Computed values

Compound, Space group, System, Functional, Remark, Result
Zr2Si, "I4/mcm, No. 140", Cu at infinite dilution, r²SCAN, it replaces Si, dissolution enthalpy under solute-saturated conditions 0.35 eV; change in volume on solute incorporation -0.2 Å³ per solute atom
antifluorite Rb2Se (331), "Fm-3m, No. 225", Rb termination above Se, r²SCAN+rVV10, -, occupied surface-state energy relative to the VBM 0.29 eV; mean in-plane tensile surface stress 0.2 N/m
KPr(SO4)2 (010), "P-1, No. 2", "O termination above O and K, from the bulk band edges", HSE, 4f levels left out, IP 8.44 eV
Li2AgPb (111), "F-43m, No. 216", "Li termination above Pb and, on the other side, Li termination above Ag", r²SCAN, -, mean surface energy γ 0.57 J m⁻²; half the trace of the mean surface stress tensor (tensile positive) 0.0 N/m